Computed values

ordered Mg₀.₅Zn₀.₅O (Cm, No. 8) by DFT-PBEsol -> minimum nearest-neighbour distance for Zn 1.965 Å
zinc silicon nitride (ZnSiN₂) (P2₁/c, No. 14) by DFT-PBE -> minimum nearest-neighbour distance for Zn 1.986 Å